Computed values

Formula & Case & Theory & Total net spin on aluminum atoms [electrons] & Total net spin on hydrogen atoms [electrons] & Total net spin on magnesium atoms [electrons] & Total net spin on oxygen atoms [electrons] \\
\hline
corundum (Al₂O₃) & hydrogen-magnesium pair (Hᵢ–Mg_Al), q = +2, S = 1, approximate C1 symmetry & hybrid DFT (HSE06) & -0.04 & 0.00 & 0.00 & 2.04 \\